{"formula": "Cd2SeS", "sg": "C2/m", "xc": "HSE06 hybrid DFT", "computed smallest direct gap [eV]": 0.774}